Calculated properties

## WMoS4, freestanding sheet, +2% biaxial strain in its plane
PBEsol results
E(ε) − E(0): 11.69 meV atom⁻¹
avg. in-plane σ_2D (tension > 0): 3.317 N/m